DFT results

| Compound | Case | Functional | Result |
|---|---|---|---|
| neutral Si atom interacting with a neutral Pt atom in vacuum | lowest of the calculated electronic states | scalar-relativistic r²SCAN | energy of the next electron configuration found above the lowest at 0.3 Å separation 0.61 eV; energy of the next electron configuration found above the lowest at 0.35 Å separation 0.48 eV; energy of the next electron configuration found above the lowest at 0.6 Å separation 0.52 eV; energy of the next electron configuration found above the lowest at 0.7 Å separation 0.51 eV; energy of the next electron configuration found above the lowest at 0.8 Å separation 0.37 eV; energy of the next electron configuration found above the lowest at 0.9 Å separation 0.87 eV |
| neutral Be atom interacting with a neutral Sr atom in vacuum | lowest of the calculated electronic states | scalar-relativistic r²SCAN | energy of the next electron configuration found above the lowest at 1 Å separation 1 eV; energy of the next electron configuration found above the lowest at 1.1 Å separation 0.89 eV; energy of the next electron configuration found above the lowest at 1.2 Å separation 0.80 eV; energy of the next electron configuration found above the lowest at 1.3 Å separation 0.76 eV; energy of the next electron configuration found above the lowest at 1.4 Å separation 0.75 eV; energy of the next electron configuration found above the lowest at 1.5 Å separation 0.64 eV |
| an isolated pair of neutral V and Re atoms | lowest electronic state found | scalar-relativistic r²SCAN | energy of the next electron configuration found above the lowest at 0.7 Å separation 0.29 eV; energy of the next electron configuration found above the lowest at 1.3 Å separation 0.99 eV |
| neutral Cl atom interacting with a neutral Mo atom in vacuum | lowest of the calculated electronic states | scalar-relativistic r²SCAN | energy of the next electron configuration found above the lowest at 0.6 Å separation 0.76 eV; energy of the next electron configuration found above the lowest at 0.7 Å separation 0.12 eV; energy of the next electron configuration found above the lowest at 0.8 Å separation 0.62 eV; energy of the next electron configuration found above the lowest at 0.9 Å separation 0.32 eV; energy of the next electron configuration found above the lowest at 1 Å separation 0.93 eV; energy of the next electron configuration found above the lowest at 1.1 Å separation 0.06 eV |
| neutral Al atom interacting with a neutral Ga atom in vacuum | lowest of the calculated electronic states | scalar-relativistic r²SCAN | energy of the next electron configuration found above the lowest at 0.2 Å separation 0.62 eV; energy of the next electron configuration found above the lowest at 0.7 Å separation 0.20 eV; energy of the next electron configuration found above the lowest at 0.8 Å separation 0.49 eV; energy of the next electron configuration found above the lowest at 0.9 Å separation 0.56 eV; energy of the next electron configuration found above the lowest at 1 Å separation 0.24 eV; energy of the next electron configuration found above the lowest at 1.1 Å separation 0.04 eV |
| neutral Ti atom interacting with a neutral In atom in vacuum | lowest of the calculated electronic states | scalar-relativistic r²SCAN | energy of the next electron configuration found above the lowest at 2.4 Å separation 0.42 eV |
| neutral Sn atom interacting with a neutral Lu atom in vacuum | lowest of the calculated electronic states | scalar-relativistic r²SCAN | energy of the next electron configuration found above the lowest at 0.4 Å separation 0.06 eV; energy of the next electron configuration found above the lowest at 0.45 Å separation 0.38 eV; energy of the next electron configuration found above the lowest at 0.5 Å separation 0.25 eV; energy of the next electron configuration found above the lowest at 0.6 Å separation 0.02 eV; energy of the next electron configuration found above the lowest at 0.7 Å separation 0.26 eV; energy of the next electron configuration found above the lowest at 0.8 Å separation 0.28 eV |
| neutral Ti atom interacting with a neutral Ni atom in vacuum | lowest of the calculated electronic states | scalar-relativistic r²SCAN | energy of the next electron configuration found above the lowest at 0.9 Å separation 0.01 eV; energy of the next electron configuration found above the lowest at 1 Å separation 0.02 eV; energy of the next electron configuration found above the lowest at 1.1 Å separation 0.01 eV; energy of the next electron configuration found above the lowest at 1.2 Å separation 0.01 eV; energy of the next electron configuration found above the lowest at 1.3 Å separation 0.06 eV; energy of the next electron configuration found above the lowest at 1.4 Å separation 0.15 eV |
| neutral S atom interacting with a neutral Ba atom in vacuum | lowest of the calculated electronic states | scalar-relativistic r²SCAN | energy of the next electron configuration found above the lowest at 1.1 Å separation 0.58 eV; energy of the next electron configuration found above the lowest at 1.3 Å separation 0.67 eV; energy of the next electron configuration found above the lowest at 1.4 Å separation 0.02 eV; energy of the next electron configuration found above the lowest at 1.5 Å separation 0.46 eV; energy of the next electron configuration found above the lowest at 1.6 Å separation 0.48 eV |
| neutral Sc atom interacting with a neutral Ni atom in vacuum | lowest of the calculated electronic states | scalar-relativistic r²SCAN | energy of the next electron configuration found above the lowest at 0.4 Å separation 0.65 eV; energy of the next electron configuration found above the lowest at 0.45 Å separation 0.34 eV; energy of the next electron configuration found above the lowest at 0.5 Å separation 0.94 eV; energy of the next electron configuration found above the lowest at 0.7 Å separation 0.85 eV; energy of the next electron configuration found above the lowest at 0.8 Å separation 0.75 eV; energy of the next electron configuration found above the lowest at 0.9 Å separation 0.66 eV |
| an isolated pair of neutral Ne and Co atoms | lowest electronic state found | scalar-relativistic r²SCAN | energy of the next electron configuration found above the lowest at 2.2 Å separation 0.08 eV; energy of the next electron configuration found above the lowest at 2.4 Å separation 0.06 eV; energy of the next electron configuration found above the lowest at 2.6 Å separation 0.06 eV |
| neutral V atom interacting with a neutral Ag atom in vacuum | lowest of the calculated electronic states | scalar-relativistic r²SCAN | energy of the next electron configuration found above the lowest at 1.5 Å separation 0.33 eV; energy of the next electron configuration found above the lowest at 1.6 Å separation 0.22 eV; energy of the next electron configuration found above the lowest at 1.8 Å separation 0.07 eV; energy of the next electron configuration found above the lowest at 2 Å separation 0.05 eV; energy of the next electron configuration found above the lowest at 2.2 Å separation 0.10 eV; energy of the next electron configuration found above the lowest at 2.4 Å separation 0.11 eV |
| neutral Hf atom interacting with a neutral Pt atom in vacuum | lowest of the calculated electronic states | scalar-relativistic r²SCAN | energy of the next electron configuration found above the lowest at 1.6 Å separation 0.31 eV; energy of the next electron configuration found above the lowest at 1.8 Å separation 0.31 eV; energy of the next electron configuration found above the lowest at 2 Å separation 0.28 eV |
| neutral In atom interacting with a neutral Tl atom in vacuum | lowest of the calculated electronic states | scalar-relativistic r²SCAN | energy of the next electron configuration found above the lowest at 0.4 Å separation 0.03 eV; energy of the next electron configuration found above the lowest at 0.6 Å separation 0.32 eV; energy of the next electron configuration found above the lowest at 1.2 Å separation 0.85 eV; energy of the next electron configuration found above the lowest at 1.3 Å separation 0.41 eV; energy of the next electron configuration found above the lowest at 1.8 Å separation 0.94 eV; energy of the next electron configuration found above the lowest at 2 Å separation 0.88 eV |
| neutral Ta atom interacting with a neutral Pt atom in vacuum | lowest of the calculated electronic states | scalar-relativistic r²SCAN | energy of the next electron configuration found above the lowest at 1 Å separation 0.18 eV; energy of the next electron configuration found above the lowest at 1.1 Å separation 0.01 eV; energy of the next electron configuration found above the lowest at 1.2 Å separation 0.03 eV; energy of the next electron configuration found above the lowest at 1.3 Å separation 0.02 eV; energy of the next electron configuration found above the lowest at 1.4 Å separation 0.02 eV; energy of the next electron configuration found above the lowest at 1.5 Å separation 0.02 eV |
| neutral N atom interacting with a neutral Si atom in vacuum | lowest of the calculated electronic states | scalar-relativistic r²SCAN | energy of the next electron configuration found above the lowest at 0.1 Å separation 0.26 eV; energy of the next electron configuration found above the lowest at 0.125 Å separation 0.37 eV; energy of the next electron configuration found above the lowest at 0.8 Å separation 0.03 eV |
| neutral B atom interacting with a neutral I atom in vacuum | lowest of the calculated electronic states | scalar-relativistic r²SCAN | energy of the next electron configuration found above the lowest at 1 Å separation 0.22 eV; energy of the next electron configuration found above the lowest at 1.1 Å separation 0.29 eV; energy of the next electron configuration found above the lowest at 1.2 Å separation 0.60 eV; energy of the next electron configuration found above the lowest at 1.3 Å separation 0.76 eV; energy of the next electron configuration found above the lowest at 1.4 Å separation 0.84 eV; energy of the next electron configuration found above the lowest at 1.5 Å separation 0.89 eV |
| neutral Be atom interacting with a neutral P atom in vacuum | lowest of the calculated electronic states | scalar-relativistic r²SCAN | energy of the next electron configuration found above the lowest at 1.3 Å separation 0.40 eV; energy of the next electron configuration found above the lowest at 1.4 Å separation 0.20 eV; energy of the next electron configuration found above the lowest at 1.5 Å separation 0.69 eV; energy of the next electron configuration found above the lowest at 1.6 Å separation 0.81 eV; energy of the next electron configuration found above the lowest at 1.8 Å separation 0.20 eV |
| neutral Sn atom interacting with a neutral Ba atom in vacuum | lowest of the calculated electronic states | scalar-relativistic r²SCAN | energy of the next electron configuration found above the lowest at 0.35 Å separation 0.37 eV; energy of the next electron configuration found above the lowest at 0.6 Å separation 0.22 eV; energy of the next electron configuration found above the lowest at 0.8 Å separation 0.72 eV; energy of the next electron configuration found above the lowest at 0.9 Å separation 0.08 eV; energy of the next electron configuration found above the lowest at 1 Å separation 0.78 eV; energy of the next electron configuration found above the lowest at 2.2 Å separation 0.75 eV |
| neutral Al atom interacting with a neutral Sb atom in vacuum | lowest of the calculated electronic states | scalar-relativistic r²SCAN | energy of the next electron configuration found above the lowest at 0.45 Å separation 0.02 eV; energy of the next electron configuration found above the lowest at 0.5 Å separation 0.77 eV; energy of the next electron configuration found above the lowest at 0.6 Å separation 0.57 eV; energy of the next electron configuration found above the lowest at 1.8 Å separation 0.93 eV; energy of the next electron configuration found above the lowest at 2 Å separation 0.16 eV; energy of the next electron configuration found above the lowest at 2.2 Å separation 0.41 eV |
| neutral I atom interacting with a neutral Tl atom in vacuum | lowest of the calculated electronic states | scalar-relativistic r²SCAN | energy of the next electron configuration found above the lowest at 0.45 Å separation 0.22 eV; energy of the next electron configuration found above the lowest at 0.5 Å separation 0.01 eV; energy of the next electron configuration found above the lowest at 0.6 Å separation 0.49 eV; energy of the next electron configuration found above the lowest at 0.8 Å separation 0.44 eV; energy of the next electron configuration found above the lowest at 0.9 Å separation 0.43 eV |
| neutral Cr atom interacting with a neutral La atom in vacuum | lowest of the calculated electronic states | scalar-relativistic r²SCAN | energy of the next electron configuration found above the lowest at 0.4 Å separation 0.96 eV; energy of the next electron configuration found above the lowest at 0.5 Å separation 0.75 eV; energy of the next electron configuration found above the lowest at 0.6 Å separation 0.38 eV; energy of the next electron configuration found above the lowest at 1.2 Å separation 0.65 eV; energy of the next electron configuration found above the lowest at 1.5 Å separation 0.71 eV; energy of the next electron configuration found above the lowest at 1.8 Å separation 0.66 eV |
| an isolated pair of neutral Y and Lu atoms | lowest electronic state found | scalar-relativistic r²SCAN | energy of the next electron configuration found above the lowest at 0.35 Å separation 0.65 eV; energy of the next electron configuration found above the lowest at 0.45 Å separation 0.78 eV; energy of the next electron configuration found above the lowest at 0.5 Å separation 0.70 eV; energy of the next electron configuration found above the lowest at 0.6 Å separation 0.55 eV; energy of the next electron configuration found above the lowest at 0.7 Å separation 0.78 eV; energy of the next electron configuration found above the lowest at 0.8 Å separation 0.81 eV |
| neutral Ge atom interacting with a neutral Zr atom in vacuum | lowest of the calculated electronic states | scalar-relativistic r²SCAN | energy of the next electron configuration found above the lowest at 0.35 Å separation 0.78 eV; energy of the next electron configuration found above the lowest at 0.6 Å separation 0.04 eV; energy of the next electron configuration found above the lowest at 0.7 Å separation 0.59 eV; energy of the next electron configuration found above the lowest at 0.8 Å separation 0.86 eV; energy of the next electron configuration found above the lowest at 0.9 Å separation 0.82 eV; energy of the next electron configuration found above the lowest at 1 Å separation 0.77 eV |
| neutral Ne atom interacting with a neutral Tl atom in vacuum | lowest of the calculated electronic states | scalar-relativistic r²SCAN | energy of the next electron configuration found above the lowest at 1.1 Å separation 0.24 eV; energy of the next electron configuration found above the lowest at 2.2 Å separation 0.94 eV; energy of the next electron configuration found above the lowest at 2.4 Å separation 0.70 eV; energy of the next electron configuration found above the lowest at 2.6 Å separation 0.50 eV; energy of the next electron configuration found above the lowest at 2.8 Å separation 0.35 eV; energy of the next electron configuration found above the lowest at 3 Å separation 0.24 eV |
| neutral Ar atom interacting with a neutral Ge atom in vacuum | lowest of the calculated electronic states | scalar-relativistic r²SCAN | energy of the next electron configuration found above the lowest at 0.2 Å separation 0.62 eV; energy of the next electron configuration found above the lowest at 0.3 Å separation 0.33 eV; energy of the next electron configuration found above the lowest at 0.4 Å separation 0.28 eV; energy of the next electron configuration found above the lowest at 0.45 Å separation 0.17 eV; energy of the next electron configuration found above the lowest at 0.5 Å separation 0.09 eV; energy of the next electron configuration found above the lowest at 2.6 Å separation 0.93 eV |
| an isolated pair of neutral Br and Ta atoms | lowest electronic state found | scalar-relativistic r²SCAN | energy of the next electron configuration found above the lowest at 0.35 Å separation 0.75 eV; energy of the next electron configuration found above the lowest at 0.4 Å separation 0.06 eV; energy of the next electron configuration found above the lowest at 0.45 Å separation 0.16 eV; energy of the next electron configuration found above the lowest at 0.5 Å separation 0.16 eV; energy of the next electron configuration found above the lowest at 1.1 Å separation 0.55 eV; energy of the next electron configuration found above the lowest at 1.2 Å separation 0.45 eV |
| neutral Ne atom interacting with a neutral Re atom in vacuum | lowest of the calculated electronic states | scalar-relativistic r²SCAN | energy of the next electron configuration found above the lowest at 0.6 Å separation 0.23 eV; energy of the next electron configuration found above the lowest at 0.7 Å separation 0.72 eV; energy of the next electron configuration found above the lowest at 0.8 Å separation 0.50 eV; energy of the next electron configuration found above the lowest at 0.9 Å separation 0.48 eV; energy of the next electron configuration found above the lowest at 1 Å separation 0.94 eV; energy of the next electron configuration found above the lowest at 1.2 Å separation 0.16 eV |
| an isolated pair of neutral Ga and Ag atoms | lowest electronic state found | scalar-relativistic r²SCAN | energy of the next electron configuration found above the lowest at 1.3 Å separation 0.26 eV; energy of the next electron configuration found above the lowest at 1.4 Å separation 0.02 eV; energy of the next electron configuration found above the lowest at 1.5 Å separation 0.25 eV; energy of the next electron configuration found above the lowest at 1.6 Å separation 0.44 eV; energy of the next electron configuration found above the lowest at 1.8 Å separation 0.73 eV; energy of the next electron configuration found above the lowest at 2 Å separation 0.93 eV |
| neutral Ir atom interacting with a neutral Pt atom in vacuum | lowest of the calculated electronic states | scalar-relativistic r²SCAN | energy of the next electron configuration found above the lowest at 0.45 Å separation 0.45 eV; energy of the next electron configuration found above the lowest at 0.5 Å separation 0.49 eV; energy of the next electron configuration found above the lowest at 0.6 Å separation 0.11 eV; energy of the next electron configuration found above the lowest at 0.7 Å separation 0.14 eV; energy of the next electron configuration found above the lowest at 0.8 Å separation 0.61 eV; energy of the next electron configuration found above the lowest at 1 Å separation 0.95 eV |
| neutral Ar atom interacting with a neutral Ca atom in vacuum | lowest of the calculated electronic states | scalar-relativistic r²SCAN | energy of the next electron configuration found above the lowest at 0.8 Å separation 0.72 eV; energy of the next electron configuration found above the lowest at 0.9 Å separation 0.45 eV; energy of the next electron configuration found above the lowest at 1 Å separation 0.10 eV; energy of the next electron configuration found above the lowest at 1.1 Å separation 0.02 eV |
| an isolated pair of neutral Ge and Sn atoms | lowest electronic state found | scalar-relativistic r²SCAN | energy of the next electron configuration found above the lowest at 2.2 Å separation 0.41 eV |